DFT results

Q: What does r2SCAN+rVV10 give for the (111) surface of RhNi3 [Pm-3m] (4.1 Å film)?
A: The work function is 5.11 eV.

Q: What does DFT (r2SCAN) give for a substitutional vanadium impurity at the Ti site in γ-titanium aluminide (1 in 16)?
A: The density of states within about 0.4 eV of the Fermi level is 0.784 states/eV per atom.